DFT results

brownmillerite-type Sr2Fe2O5 (211) surface (No. 46)
functional: DFT-r2SCAN
surface energy: 1.15 J/m²

tetragonal NbNOF6 (211) surface (No. 101)
functional: r2SCAN+rVV10
surface energy: 0.23 J/m²

Pd3S (Cmcm), (101) surface
functional: DFT-r2SCAN
surface energy: 1.14 J/m²

orthorhombic GaTi3Ge3TaO16 (310) surface (No. 65)
functional: DFT-r2SCAN
surface energy: 1.33 J/m²

cubic PdSi64 (100) surface (No. 215)
functional: DFT-r2SCAN
surface energy: 1.48 J/m²

tetragonal Cu2BeSnTe4 (211) surface (No. 82)
functional: r2SCAN+rVV10
remark: may be polar
surface energy: 0.58 J/m²

NaMnF3 (Pnma), (010) surface
functional: r2SCAN+U
surface energy: 0.53 J/m²

orthorhombic Zn2GaO2N (110) surface (No. 36)
functional: DFT-r2SCAN
surface energy: 1.43 J/m²

orthorhombic CoNi2Si6 (130) surface (No. 63), spin-restricted
functional: DFT-PBEsol
surface energy: 1.65 J/m²

rhombohedral BaSr3In6Ga2Ge15 (3-2-12) surface (No. 146)
functional: DFT-r2SCAN
remark: perhaps lowered by a distortion
surface energy: 0.67 J/m²

hexagonal ScMoC2 (10-12) surface (No. 194)
functional: DFT-r2SCAN
surface energy: 2.01 J/m²

BaNbVO6 (Pmc21), (110) surface
functional: r2SCAN+rVV10
surface energy: 0.71 J/m²

tetragonal Be3V2O8 (201) surface (No. 81)
functional: DFT-r2SCAN
remark: may be polar
surface energy: 0.77 J/m²

rhombohedral ScIn17N18 (11-20) surface (No. 160)
functional: r2SCAN+rVV10
surface energy: 1.72 J/m²

stannite Ag2ZnGeS4 (001) surface
functional: DFT-r2SCAN
remark: may be polar
surface energy: 1.19 J/m²

trigonal Ca2PtInGaAs3 (01-14) surface (No. 164)
functional: r2SCAN+rVV10
surface energy: 0.93 J/m²